1. diffusion of Al along the coincidence interface between Rh(111) and N-terminated TiN(111), domain-matched at 16:13 surface unit cells, 13.9° twist, TiN carrying strains of -0.4% and -0.4%: DFT (r2SCAN) (remark: this method missed its lab check; an idealized interface) migration energy of the Al–vacancy pair on Rh sites along [-101] 1.47 eV, migration energy of the Al–vacancy pair on Rh sites along [1-21] 1.47 eV